Simulation summary

bixbyite indium oxide (space group Ia-3), Mg–Si complex (Mg_{In}–Si_{In}) by r2SCAN => transition level above valence band (+1/0) 0.27 eV
SmZnSn (space group P63/mmc), (10-10) surface, ending in half a plane of Sm over ZnSn by r2SCAN => work function 3.15 eV
SrAu2S2 (space group I41/amd), F substituting for S, optimal growth conditions for forming the defect by r2SCAN+rVV10 with HSE06 band edges => formation energy with Fermi level in mid gap 1.81 eV
HgCd2S3 (space group Cc), H interstitial by DD-RSH-CAM => transition level above valence band (+1/0) 1.92 eV, transition level below conduction band (+1/0) 0.01 eV
1T-Ta2CS2 (space group P-3m1), neutral C vacancy, C-rich by r2SCAN+rVV10 => formation energy 2.10 eV
Tb3Co11B4 (10-11) (space group P6/mmm), outermost layer TbCo3B, subsurface Co by r2SCAN => work function 3.86 eV
chalcopyrite magnesium silicon phosphide (space group I-42d), self-trapped electron by r2SCAN (remark: no self-trapped carrier was found) => trapping energy 0.00 eV
PdTeICl (space group P-1) by HSE06 => theoretical layer band gap 1.58 eV
Ga4SnSb2Se (space group I-42m), Se-on-Sb antisite defect, optimal growth conditions for forming the defect by r2SCAN+rVV10 with HSE06 band edges => formation energy with Fermi level in mid gap 0.50 eV
MgCN2 (space group R-3m), Al on Mg's site by r2SCAN with HSE06 band edges => transition level above valence band (+1/0) 3.45 eV, transition level below conduction band (+1/0) 1.63 eV, transition level above valence band (-1/-2) 4.78 eV, transition level below conduction band (-1/-2) 0.30 eV
BiGaIr2S6 (space group P21/m), N substituting for S, 2e site (0.05, 0.25, 0.8) by DD-RSH-CAM => transition level above valence band (0/-1) 0.29 eV, transition level below conduction band (0/-1) 1.47 eV
Hf4CuSi4 (010) (space group C2/m), outermost layer Hf4CuSi4, subsurface Hf4CuSi4 by r2SCAN => outer atoms move out from slab middle (Hf) -0.12 Å, outer atoms move out from slab middle (Si) 0.08 Å, outer atoms move out from slab middle (Cu) -0.02 Å
C21H14BrClN2 (space group P-1), vacancy on the C sublattice, chemical potentials from equilibrium with the compound's decomposition products, position 2i, (x, y, z) = (0.44, 0.21, 0.17) by r2SCAN+rVV10 with HSE06 band edges (remark: further charges may be stable) => formation energy with Fermi level at valence band top (charge +1) 1.06 eV, formation energy with Fermi level at valence band top (charge 0) 0.87 eV, formation energy with Fermi level at valence band top (charge -1) 5.13 eV
CuMnVO4 (space group Cmcm), (100) surface, ending in half a plane of O over CuMnVO2, 2 O and CuMnVO2 by r2SCAN+U => surface energy 0.65 J/m2
SrGeS3 (100) (space group C2/m), outermost layer Sr, subsurface 2 S, from the bulk band edges by r2SCAN+rVV10 => ionization energy 6.46 eV
L21 Co2MnSi, neutral vacancy on the Co sublattice, at the Co-rich extreme by r2SCAN => formation energy 1.55 eV
GaAlO3 (space group R32), Mg substituting for Al, optimal growth conditions for forming the defect by r2SCAN with HSE06 band edges => formation energy with Fermi level at valence band top (charge +1) 2.23 eV, formation energy with Fermi level at valence band top (charge 0) 2.27 eV, formation energy with Fermi level at valence band top (charge -1) 3.46 eV
In2TeS4 (space group I4/m), neutral vacancy on the In sublattice, at the In-rich extreme by r2SCAN+rVV10 => unrelaxed formation energy 5.18 eV, change of net moment 1 μB
Fe2B (diiron boride) (space group Fddd), (111) facet, outermost layer Fe, subsurface 2 Fe by r2SCAN => tensile surface stress averaged over directions 1.8 N/m
K2SrCr2O8 (01-15) (space group R-3m), outermost layer O, subsurface 2 O, from the bulk band edges by HSE06 => electron affinity 3.64 eV
C12H10Cl2Cu2N2 (space group P21/c) by r2SCAN+rVV10 => exfoliation energy 18.8 meV/Å², exfoliation energy 36 meV/atom, layer ionisation energy 3.75 eV, layer electron affinity 3.37 eV, layer thickness between outermost nuclei 4.35 Å
Fe2(SeO3)3 (ferric selenite) (space group P63/m), (11-22) facet, outermost layer O (out of SeO), subsurface 2 O (out of 3 O), SeO, 2 Fe (out of Fe2SeO), SeO (out of Fe2SeO), O (out of 3 O), Se (out of SeO) and O by r2SCAN+U => filled surface states above valence top 0.27 eV, empty surface states below conduction bottom 0.32 eV, tensile surface stress averaged over directions 0.4 N/m
LaNi2B2C (lanthanum nickel borocarbide) (space group I4/mmm), (001) facet, outermost layer LaC, subsurface B by r2SCAN => work function 1.94 eV
SnSiSe3 (space group P21/c) by r2SCAN+rVV10 => exfoliation energy 19.2 meV/Å², exfoliation energy 73 meV/atom, layer ionisation energy 5.59 eV, layer electron affinity 3.45 eV
La0.375Bi0.625VO4 (space group I41/amd), random alloy by r2SCAN => formation energy -2.55 eV/atom
Ca2MnI6 (space group R-3) by r2SCAN+U+rVV10 => layer electron affinity 3.03 eV, layer net moment 5 μB per formula unit, layer thickness between outermost nuclei 3.47 Å, layer strain when freed 0.0 %, layer spacing in the crystal 6.93 Å, shortest contact between layers 4.23 Å
Heusler MgNi2In (space group Fm-3m), (111) surface, ending in half a plane of Mg over Ni by r2SCAN => work function 3.57 eV
Rb2Ag4S3 (space group C2/m), vanadium substituting for Ag, 4i site at (0.48, 0, 0.87) by r2SCAN with HSE06 band edges (remark: further charges may be stable) => unpaired electrons (charge +3) 1, unpaired electrons (charge +2) 2
Cd4SiS6 (space group Cc) by r2SCAN => formation energy -0.81 eV/atom
ScHfAu2Ga2 (10-10) (space group P-6m2), outermost layer a half-occupied layer of Au, subsurface ScHf by r2SCAN => work function 4.62 eV
HfZrO4 (HZO) (space group Pc), Sr–Y complex (Sr_{Hf}–Y_{Hf}), alloy with ordered site occupancy by r2SCAN (remark: the host may rearrange around Sr_Hf–Y_Hf(+1)) => transition level above valence band (+1/0) 0.06 eV
Pt2ZrIn (space group Fm-3m), (111) surface, ending in Pt over Zr by r2SCAN => work function 4.59 eV